## TaIrCu2Ni2 (space group Imm2, #44)
hybrid DFT (HSE06) results
formation energy: -0.14 eV/atom